{"compound": "Sr4PdZn3", "space_group": "Pmm2", "system": "Au substituting for Zn (site 3 of 3), 1 in 12", "method": "PBEsol", "density of states N(E) averaged over approximately E_F ± 0.4 eV [states/eV per atom]": 0.664}
{"compound": "Au2AgAl", "space_group": "P4/mmm", "method": "r2SCAN", "average volume per atom [Å³/atom]": 16.7}
{"compound": "ordered Ta0.5Nb0.5SiP", "space_group": "P4mm", "method": "HSEsol", "density of states N(E) averaged over approximately E_F ± 0.4 eV [states/eV per atom]": 0.180}
{"compound": "Cu2Ge3O8", "space_group": "C2/m", "method": "r2SCAN", "remark": "not the ground state", "average volume per atom [Å³/atom]": 10.3}
{"compound": "MgTi2Ir2", "space_group": "P4/mbm", "method": "MACE-MPA-0 (machine-learned potential)", "heat of formation [eV per atom]": -0.67}
{"compound": "Fe11Si5", "space_group": "Pm-3m", "system": "Sb substituting for Si (site 2 of 3), 5% Sb", "method": "r2SCAN", "density of states N(E) averaged over approximately E_F ± 0.4 eV [states/eV per atom]": 0.782, "spin polarization near E_F [%]": -29.75, "net μ_spin per cell [μ_B]": 79.63, "maximum atom-resolved spin moment [μ_B]": 2.752}
{"compound": "Hf2ZrNi4As4", "space_group": "I-42m", "method": "HSE06", "theoretical VBM–CBM gap [eV]": 0.76}
{"compound": "PbRuTeO6", "space_group": "P312", "system": "(11-20) surface, 7.9-Å-thick slab", "method": "r2SCAN", "EA [eV]": 5.92}